DFT results

Task: estimate the r2SCAN result for Y3Ga2InN6 [C2/m].
Answer: average volume per atom 12.9 A^3/atom

Q: What does r2SCAN give for ReW2 [No. 65]?
A: The mass per unit volume is 19.75 g/cm³, the mean nearest-neighbour distance is 2.716 Å, the unit cell dimension a is 4.442 Å, the unit cell dimension b is 13.34 Å, the c-axis length is 3.144 Å and the average of the 8 shortest interatomic distances from the Re site is 2.724 Å.

Q: What does HSEsol give for Sc2TeSe [P-6m2] (+1.5% uniaxial strain along [0001])?
A: The calculated VBM–CBM gap is 0.00 eV.

Q: What does r2SCAN give for Cl4Cu2Zn [No. 121]?
A: The conduction-band effective mass is 0.35 mₑ.

Q: What does PBEsol give for Ba2MoO4 [No. 139]?
A: The average volume per atom is 15.1 A^3/atom.

Task: estimate the r2SCAN result for CoFeRhSi [No. 216] (+1% uniaxial strain along [001]).
Answer: mass per unit volume 8.372 g/cm³, mean nearest-neighbour distance 2.511 Å, minimum distance from Si to its nearest neighbors 2.511 Å, d_max from Si to its first coordination shell 2.511 Å and average lateral strain -0.405 %

Task: estimate the r2SCAN+D3(BJ)-ATM result for Ag2BGaSSe3 [No. 1] (+2% biaxial strain in the (001) plane) (remark: without LO-TO splitting).
Answer: highest Γ-point phonon frequency 601 cm-1

Task: estimate the r2SCAN result for AgNb8 [No. 139] (-0.5% biaxial strain in the (001) plane).
Answer: lowest ω_opt(Γ) (< 0 if imaginary) 107.8 cm-1